{"formula": "tetragonal YSc5Rh4", "sg": "P4/mmm, #123", "xc": "r2SCAN", "ħω_p (intraband, unscreened) [eV]": 3.36, "lowest unscreened intraband plasma energy over electric-field directions [eV]": 3.08, "lowest-energy plasmon [eV]": 11.36, "negative of the ratio of the real to the imaginary part of the permittivity at 633 nm": 0.34, "absorptance averaged over the solar spectrum in the opaque limit [%]": 42, "visible light transmission (VLT) through a 10 nm film [%]": 42}
{"formula": "orthorhombic Mg5Ag2", "sg": "Ibam, #72", "xc": "r2SCAN", "ħω_p (intraband, unscreened) [eV]": 6.66, "lowest unscreened intraband plasma energy over electric-field directions [eV]": 6.45, "lowest-energy plasmon [eV]": 9.54, "negative of the ratio of the real to the imaginary part of the permittivity at 633 nm": 1.7, "absorptance averaged over the solar spectrum in the opaque limit [%]": 16, "visible light transmission (VLT) through a 10 nm film [%]": 25}
{"formula": "tetragonal Sc2MnPdC", "sg": "P4/mmm, #123", "xc": "r2SCAN", "ħω_p (intraband, unscreened) [eV]": 3.75, "lowest unscreened intraband plasma energy over electric-field directions [eV]": 3.13, "lowest-energy plasmon [eV]": 8.63, "absorptance averaged over the solar spectrum in the opaque limit [%]": 47, "visible light transmission (VLT) through a 10 nm film [%]": 41, "width of the hyperbolic frequency range [eV]": 0.00}
{"formula": "FeCo2", "sg": "I4/mmm", "xc": "r2SCAN", "ħω_p (intraband, unscreened) [eV]": 7.28, "lowest unscreened intraband plasma energy over electric-field directions [eV]": 7.01, "lowest-energy plasmon [eV]": 8.75, "negative of the ratio of the real to the imaginary part of the permittivity at 633 nm": 0.28, "absorptance averaged over the solar spectrum in the opaque limit [%]": 35, "visible light transmission (VLT) through a 10 nm film [%]": 30}
{"formula": "hexagonal YNiZn4", "sg": "P-6m2, #187", "xc": "r2SCAN", "ħω_p (intraband, unscreened) [eV]": 4.74, "lowest unscreened intraband plasma energy over electric-field directions [eV]": 4.36, "lowest-energy plasmon [eV]": 12.83, "negative of the ratio of the real to the imaginary part of the permittivity at 633 nm": 0.20, "absorptance averaged over the solar spectrum in the opaque limit [%]": 38, "visible light transmission (VLT) through a 10 nm film [%]": 31}
{"formula": "cubic FeNiAl2", "sg": "Fm-3m, #225", "xc": "r2SCAN", "ħω_p (intraband, unscreened) [eV]": 2.92, "lowest-energy plasmon [eV]": 19.50, "negative of the ratio of the real to the imaginary part of the permittivity at 633 nm": 0.41, "absorptance averaged over the solar spectrum in the opaque limit [%]": 44, "visible light transmission (VLT) through a 10 nm film [%]": 31, "⟨ε_2^inter⟩ (800–2500 nm)": 36}
{"formula": "TiFe4Ga3", "sg": "Pmmm", "xc": "r2SCAN", "ħω_p (intraband, unscreened) [eV]": 4.28, "lowest unscreened intraband plasma energy over electric-field directions [eV]": 3.28, "lowest-energy plasmon [eV]": 16.82, "negative of the ratio of the real to the imaginary part of the permittivity at 633 nm": 0.25, "absorptance averaged over the solar spectrum in the opaque limit [%]": 39, "visible light transmission (VLT) through a 10 nm film [%]": 25}
{"formula": "tetragonal Rh2InAl", "sg": "P4/mmm, #123", "xc": "r2SCAN", "ħω_p (intraband, unscreened) [eV]": 5.31, "lowest unscreened intraband plasma energy over electric-field directions [eV]": 4.95, "lowest-energy plasmon [eV]": 17.80, "absorptance averaged over the solar spectrum in the opaque limit [%]": 44, "visible light transmission (VLT) through a 10 nm film [%]": 31, "width of the hyperbolic frequency range [eV]": 0.00}
{"formula": "tetragonal Sr2Zn4InAl3", "sg": "P-4m2, #115", "xc": "r2SCAN", "ħω_p (intraband, unscreened) [eV]": 5.92, "lowest unscreened intraband plasma energy over electric-field directions [eV]": 5.78, "lowest-energy plasmon [eV]": 11.95, "negative of the ratio of the real to the imaginary part of the permittivity at 633 nm": 0.05, "absorptance averaged over the solar spectrum in the opaque limit [%]": 37, "visible light transmission (VLT) through a 10 nm film [%]": 23}
{"formula": "tetragonal Sr2Ga7Si", "sg": "P-4m2, #115", "xc": "r2SCAN", "ħω_p (intraband, unscreened) [eV]": 5.30, "lowest unscreened intraband plasma energy over electric-field directions [eV]": 1.81, "lowest-energy plasmon [eV]": 13.11, "absorptance averaged over the solar spectrum in the opaque limit [%]": 37, "visible light transmission (VLT) through a 10 nm film [%]": 17, "width of the hyperbolic frequency range [eV]": 0.05}
{"formula": "Hf3Rh2Zn3", "sg": "P-62m", "xc": "r2SCAN", "ħω_p (intraband, unscreened) [eV]": 3.72, "lowest unscreened intraband plasma energy over electric-field directions [eV]": 3.16, "lowest-energy plasmon [eV]": 15.00, "negative of the ratio of the real to the imaginary part of the permittivity at 633 nm": 0.40, "absorptance averaged over the solar spectrum in the opaque limit [%]": 37, "visible light transmission (VLT) through a 10 nm film [%]": 28}
{"formula": "Zr9Ni11", "sg": "I4/m", "xc": "r2SCAN", "ħω_p (intraband, unscreened) [eV]": 2.18, "lowest unscreened intraband plasma energy over electric-field directions [eV]": 2.12, "lowest-energy plasmon [eV]": 15.56, "absorptance averaged over the solar spectrum in the opaque limit [%]": 43, "visible light transmission (VLT) through a 10 nm film [%]": 23, "width of the hyperbolic frequency range [eV]": 0.00}
{"formula": "orthorhombic Au3Sn2Ge", "sg": "Cmc2_1, #36", "xc": "r2SCAN", "ħω_p (intraband, unscreened) [eV]": 4.68, "lowest unscreened intraband plasma energy over electric-field directions [eV]": 4.24, "lowest-energy plasmon [eV]": 11.22, "negative of the ratio of the real to the imaginary part of the permittivity at 633 nm": 0.50, "absorptance averaged over the solar spectrum in the opaque limit [%]": 29, "visible light transmission (VLT) through a 10 nm film [%]": 16}
{"formula": "hexagonal La2Pt3Sn", "sg": "P6_3/mmc, #194", "xc": "r2SCAN", "ħω_p (intraband, unscreened) [eV]": 2.80, "lowest unscreened intraband plasma energy over electric-field directions [eV]": 1.61, "lowest-energy plasmon [eV]": 11.31, "absorptance averaged over the solar spectrum in the opaque limit [%]": 47, "visible light transmission (VLT) through a 10 nm film [%]": 25, "width of the hyperbolic frequency range [eV]": 0.00}
{"formula": "orthorhombic Hf4C2As", "sg": "Cmcm, #63", "xc": "r2SCAN", "ħω_p (intraband, unscreened) [eV]": 3.05, "lowest unscreened intraband plasma energy over electric-field directions [eV]": 2.27, "lowest-energy plasmon [eV]": 20.16, "absorptance averaged over the solar spectrum in the opaque limit [%]": 50, "visible light transmission (VLT) through a 10 nm film [%]": 35, "width of the hyperbolic frequency range [eV]": 0.00}
{"formula": "cubic PdPtCuIn", "sg": "F-43m, #216", "xc": "r2SCAN", "ħω_p (intraband, unscreened) [eV]": 7.09, "negative of the ratio of the real to the imaginary part of the permittivity at 633 nm": 0.68, "absorptance averaged over the solar spectrum in the opaque limit [%]": 31, "visible light transmission (VLT) through a 10 nm film [%]": 38, "⟨ε_2^inter⟩ (800–2500 nm)": 16}
{"formula": "LaZn3Ge", "sg": "Cmcm", "xc": "r2SCAN", "ħω_p (intraband, unscreened) [eV]": 4.57, "lowest unscreened intraband plasma energy over electric-field directions [eV]": 4.17, "lowest-energy plasmon [eV]": 13.55, "absorptance averaged over the solar spectrum in the opaque limit [%]": 43, "visible light transmission (VLT) through a 10 nm film [%]": 22, "width of the hyperbolic frequency range [eV]": 0.00}
{"formula": "orthorhombic Ba5SrZn6", "sg": "Cmmm, #65", "xc": "r2SCAN", "ħω_p (intraband, unscreened) [eV]": 4.07, "lowest unscreened intraband plasma energy over electric-field directions [eV]": 3.82, "lowest-energy plasmon [eV]": 3.57, "width of the transparent window on the high-energy side of the plasmon [eV]": 0.00, "negative of the ratio of the real to the imaginary part of the permittivity at 633 nm": 0.34, "absorptance averaged over the solar spectrum in the opaque limit [%]": 34}
{"formula": "NiCuAs", "sg": "P4/nmm", "xc": "r2SCAN", "ħω_p (intraband, unscreened) [eV]": 5.51, "lowest unscreened intraband plasma energy over electric-field directions [eV]": 5.22, "lowest-energy plasmon [eV]": 17.46, "negative of the ratio of the real to the imaginary part of the permittivity at 633 nm": 0.28, "absorptance averaged over the solar spectrum in the opaque limit [%]": 41, "visible light transmission (VLT) through a 10 nm film [%]": 34}
{"formula": "hexagonal SrZn3Sb3", "sg": "P6_3/m, #176", "xc": "r2SCAN+rVV10", "ħω_p (intraband, unscreened) [eV]": 2.32, "lowest unscreened intraband plasma energy over electric-field directions [eV]": 2.06, "lowest-energy plasmon [eV]": 12.38, "absorptance averaged over the solar spectrum in the opaque limit [%]": 64, "visible light transmission (VLT) through a 10 nm film [%]": 51, "width of the hyperbolic frequency range [eV]": 0.00}
{"formula": "NbVPd", "sg": "P-1", "xc": "r2SCAN", "ħω_p (intraband, unscreened) [eV]": 4.46, "lowest unscreened intraband plasma energy over electric-field directions [eV]": 3.79, "lowest-energy plasmon [eV]": 11.08, "negative of the ratio of the real to the imaginary part of the permittivity at 633 nm": 0.11, "absorptance averaged over the solar spectrum in the opaque limit [%]": 34, "visible light transmission (VLT) through a 10 nm film [%]": 15}
{"formula": "Mg2Au4Zn3", "sg": "C2/m", "xc": "r2SCAN", "ħω_p (intraband, unscreened) [eV]": 7.61, "lowest unscreened intraband plasma energy over electric-field directions [eV]": 7.37, "negative of the ratio of the real to the imaginary part of the permittivity at 633 nm": 1.5, "absorptance averaged over the solar spectrum in the opaque limit [%]": 19, "visible light transmission (VLT) through a 10 nm film [%]": 24, "width of the hyperbolic frequency range [eV]": 0.00}
{"formula": "tetragonal MgIn8Sn2", "sg": "P4/mmm, #123", "xc": "r2SCAN", "ħω_p (intraband, unscreened) [eV]": 6.25, "lowest unscreened intraband plasma energy over electric-field directions [eV]": 5.83, "lowest-energy plasmon [eV]": 11.41, "negative of the ratio of the real to the imaginary part of the permittivity at 633 nm": 1.8, "absorptance averaged over the solar spectrum in the opaque limit [%]": 13, "visible light transmission (VLT) through a 10 nm film [%]": 13}
{"formula": "rhombohedral CaMgAg2", "sg": "R-3m, #166", "xc": "r2SCAN", "ħω_p (intraband, unscreened) [eV]": 6.58, "lowest unscreened intraband plasma energy over electric-field directions [eV]": 5.29, "lowest-energy plasmon [eV]": 8.58, "negative of the ratio of the real to the imaginary part of the permittivity at 633 nm": 1.5, "absorptance averaged over the solar spectrum in the opaque limit [%]": 19, "visible light transmission (VLT) through a 10 nm film [%]": 44}
{"formula": "cubic Tb3Al", "sg": "Pm-3m, #221", "xc": "r2SCAN", "ħω_p (intraband, unscreened) [eV]": 3.74, "lowest-energy plasmon [eV]": 12.90, "negative of the ratio of the real to the imaginary part of the permittivity at 633 nm": 0.65, "absorptance averaged over the solar spectrum in the opaque limit [%]": 40, "visible light transmission (VLT) through a 10 nm film [%]": 27, "⟨ε_2^inter⟩ (800–2500 nm)": 29}
{"formula": "orthorhombic HfTa4B6", "sg": "Cmmm, #65", "xc": "r2SCAN", "ħω_p (intraband, unscreened) [eV]": 4.25, "lowest unscreened intraband plasma energy over electric-field directions [eV]": 4.05, "lowest-energy plasmon [eV]": 23.00, "absorptance averaged over the solar spectrum in the opaque limit [%]": 43, "visible light transmission (VLT) through a 10 nm film [%]": 25, "width of the hyperbolic frequency range [eV]": 0.00}
{"formula": "Ni3Pt", "sg": "Pmm2", "xc": "r2SCAN", "ħω_p (intraband, unscreened) [eV]": 5.75, "lowest unscreened intraband plasma energy over electric-field directions [eV]": 5.30, "lowest-energy plasmon [eV]": 23.40, "negative of the ratio of the real to the imaginary part of the permittivity at 633 nm": 0.72, "absorptance averaged over the solar spectrum in the opaque limit [%]": 28, "visible light transmission (VLT) through a 10 nm film [%]": 20}
{"formula": "tetragonal La3CuN", "sg": "P4/mbm, #127", "xc": "r2SCAN+rVV10", "ħω_p (intraband, unscreened) [eV]": 3.23, "lowest unscreened intraband plasma energy over electric-field directions [eV]": 2.75, "lowest-energy plasmon [eV]": 6.82, "negative of the ratio of the real to the imaginary part of the permittivity at 633 nm": 0.41, "absorptance averaged over the solar spectrum in the opaque limit [%]": 43, "visible light transmission (VLT) through a 10 nm film [%]": 38}
{"formula": "LaPdAuSn2", "sg": "P21/m", "xc": "r2SCAN", "ħω_p (intraband, unscreened) [eV]": 4.92, "lowest unscreened intraband plasma energy over electric-field directions [eV]": 4.02, "lowest-energy plasmon [eV]": 11.78, "negative of the ratio of the real to the imaginary part of the permittivity at 633 nm": 0.13, "absorptance averaged over the solar spectrum in the opaque limit [%]": 42, "visible light transmission (VLT) through a 10 nm film [%]": 31}
{"formula": "orthorhombic CaYPt2In4", "sg": "Amm2, #38", "xc": "r2SCAN", "ħω_p (intraband, unscreened) [eV]": 4.31, "lowest unscreened intraband plasma energy over electric-field directions [eV]": 4.01, "lowest-energy plasmon [eV]": 12.28, "negative of the ratio of the real to the imaginary part of the permittivity at 633 nm": 0.03, "absorptance averaged over the solar spectrum in the opaque limit [%]": 42, "visible light transmission (VLT) through a 10 nm film [%]": 24}
{"formula": "monoclinic La4NiGa", "sg": "C2/c, #15", "xc": "r2SCAN", "ħω_p (intraband, unscreened) [eV]": 2.30, "lowest unscreened intraband plasma energy over electric-field directions [eV]": 2.11, "lowest-energy plasmon [eV]": 11.22, "negative of the ratio of the real to the imaginary part of the permittivity at 633 nm": 0.36, "absorptance averaged over the solar spectrum in the opaque limit [%]": 36, "visible light transmission (VLT) through a 10 nm film [%]": 23}
{"formula": "orthorhombic LaMgAuZn2", "sg": "Imm2, #44", "xc": "r2SCAN", "ħω_p (intraband, unscreened) [eV]": 5.26, "lowest unscreened intraband plasma energy over electric-field directions [eV]": 4.40, "lowest-energy plasmon [eV]": 11.59, "negative of the ratio of the real to the imaginary part of the permittivity at 633 nm": 0.55, "absorptance averaged over the solar spectrum in the opaque limit [%]": 32, "visible light transmission (VLT) through a 10 nm film [%]": 30}